Calculated properties

ScLiSTe (R-3m) by PET-OMat-S (machine-learned potential) → bulk modulus B 47 GPa
Pt3Ag2Cu (No. 164) by PET-OMAD-S (machine-learned potential) → bulk modulus B 187 GPa
V3GaO6 (R3) by HSE06 hybrid DFT → enthalpy of formation -2.55 eV/atom
CsLaS2 (P63/mmc) by r2SCAN meta-GGA → lowest Γ-point phonon frequency excluding acoustic modes (imaginary reported as negative) 36.01 1/cm
Ba2CaSbBr2Cl (P4/mmm), on the lattice of Sr2CaSbBr2Cl by HSE06 hybrid DFT (remark: without LO-TO splitting) → top zone-centre optical mode 184 1/cm
AgAlSe2 (No. 156), -1.5% uniaxial strain along [1-100] by PBE0 (remark: without LO-TO splitting) → top zone-centre optical mode 373 1/cm
Hf4Si3Ge (Pm) by PET-MAD-S 1.6 (machine-learned potential) → VRH shear modulus G 81.35 GPa, Young's modulus (Voigt–Reuss–Hill average) 203.9 GPa, maximum phonon frequency at Γ (simulation cell) 407.2 1/cm, HfGe–HfSi mixing energy (Pnma endmembers as reference) 6.343 meV per atom, polycrystalline Poisson's ratio ν (Hill average) 0.253, longitudinal wave speed c_L in a polycrystal 4.840 km/s
MnFe2Al3 (P4/mmm), at 12 GPa by DFT (PBEsol) → lowest Γ-point phonon frequency excluding acoustic modes (imaginary reported as negative) 189.6 1/cm
MgCd3S3Se (No. 156), at 1 GPa by HSE03 → calculated E_g^dir 1.851 eV
AlB2N3 (No. 8), at 10 GPa by r2SCAN+rVV10 → first-shell B bond distance (max.) 1.471 Å, relative change in volume ΔV/V_0 -4.933 %
SnGeS4 (I-4), +4.5% biaxial strain in the (100) plane, other dimensions held by PET-OMAD-S (machine-learned potential) (remark: without LO-TO splitting) → top zone-centre optical mode 372 1/cm
LuYTa2O8 (No. 3) by MACE-MPA-0+D3(BJ) (machine-learned potential) → lowest Γ-point phonon frequency excluding acoustic modes (imaginary reported as negative) 94.43 1/cm